Simulation summary

r²SCAN+D3(BJ)-ATM predicts that neutral C at an interstitial site in Sr3Ca4Zn intermetallic in P4/mmm (32-atom cell, from the pure elements) has a ΔEf of 0.42 eV. HSE06 predicts that a neutral vacancy on the O sublattice (4-fold site) in HfVO4 (hafnium vanadium oxide) in P2/c (24-atom cell, from the pure elements) (remark: doubtful: it includes the strain energy of another functional's geometry) has a ΔEf of 4.93 eV. r²SCAN gives a neutral vacancy on the Co sublattice in Nb4CoAs (niobium cobalt arsenide) in P4/mcc (24-atom cell, from the pure elements) a ΔEf of 2.59 eV. HSE06 gives a neutral vacancy on the Zn sublattice in Ti3Zn2N (titanium zinc nitride) in P4132 (24-atom cell, from the pure elements) (remark: doubtful: it includes the strain energy of another functional's geometry) a ΔEf of 2.17 eV. r²SCAN predicts that a neutral Ra interstitial in LiRaFeF6 (lithium radium iron fluoride) in P312 (27-atom cell, from the pure elements) (remark: doubtful) has a ΔEf of -2.33 eV. r²SCAN gives neutral B at an interstitial site in CrRu2Co intermetallic in P4/mmm (32-atom cell, from the pure elements) (remark: doubtful) a ΔEf of 0.36 eV. optB88-vdW gives a neutral vacancy on the In sublattice (site 2 of 4) in In8P5As2Sb in Amm2 (32-atom cell, from the pure elements) (remark: doubtful: it includes the strain energy of another functional's geometry) a ΔEf of 1.40 eV. r²SCAN+SOC gives a neutral vacancy on the Mg sublattice in Mg3Sc3Rh2 intermetallic in P-62m (24-atom cell, from the pure elements) (remark: doubtful: it includes the strain energy of another functional's geometry) a ΔEf of 1.03 eV. r²SCAN predicts that a neutral Sc vacancy (next to 2 S and 4 Se) in Sc5Se4S in I4/m (30-atom cell, from the pure elements) has a ΔEf of 0.79 eV. HSE06 predicts that a neutral O vacancy (site 3 of 3) in CaSnAs2O8 in C2/m (48-atom cell, from the pure elements) has a ΔEf of 3.10 eV. HSE06 gives neutral antisite Zn on the Cd sublattice (site 2 of 2) in Mg2Cd2Zn3S7 (magnesium cadmium zinc sulfide) in P1 (28-atom cell, from the pure elements) a ΔEf of -0.35 eV. SevenNet-0 (machine-learned potential) gives a neutral vacancy on the Ba sublattice (next to 3 O and 3 S) in Ba3OS2 in P-3m1 (24-atom cell, from the pure elements) a ΔEf of 5.41 eV.